CsAlTe2 (space group I-42d, no. 122) | DFT-HSE06 | calculated band-gap energy: 3.03 eV
Cs2In2Sb2O7 (space group P-3m1, no. 164) | DFT-HSE06 | calculated band-gap energy: 4.36 eV
RbIClF (space group P2_1/m, no. 11) | r²SCAN+rVV10 | calculated band-gap energy: 2.81 eV
TiIrBe2 (space group Fm-3m, no. 225) | DFT-r2SCAN | calculated band-gap energy: 0.00 eV
Pb2CdTeO6 (space group R-3, no. 148) | DFT-HSE06 | calculated band-gap energy: 3.40 eV
DyGeBO5 (space group P31) | DFT-PBEsol (remark: 4f levels left out) | calculated band-gap energy: 3.93 eV
calcium titanium trioxide (space group R-3, no. 148) | DFT-HSE06 | calculated band-gap energy: 5.48 eV [expt.: CaTiO3 (orthorhombic, Pnma): band gap = 3.6 eV]
CdInGa3 (space group I4mm, no. 107) | DFT-r2SCAN | calculated band-gap energy: 0.00 eV
Ca3SbH(BH4)2 (space group P21) | DFT-HSE06 | calculated band-gap energy: 2.71 eV
SbSeI (space group Pnma) | DFT-HSE06 | calculated band-gap energy: 1.99 eV [expt.: band gap = 1.7 eV]
GeIrSe (space group P2_1/c, no. 14) | r²SCAN+rVV10 | calculated band-gap energy: 1.01 eV
cubic antiperovskite Sr3AsN | DFT-HSE06 | calculated band-gap energy: 1.22 eV